Simulation summary

Crystal; Space group; Case; Functional; Remark; Isotropic hyperfine parameter a(⁶⁹Ga) [MHz]; ⁶⁹Ga anisotropic hyperfine parameter b (A∥ = a + 2b) [MHz]
wurtzite GaN; P63mc, hexagonal; defect pair of substitutional Mg on the Ga site and substitutional Mg on the Ga site, charge -1, spin 1/2, about Cs symmetry, nucleus: Ga with 4 N at 1.93 to 1.95 Å, 1.93 Å from the atom with the most spin, mean of 2 alike; PBEsol on HSE06 geometries; the isotropic part lacks core polarization; -60.0; -2.22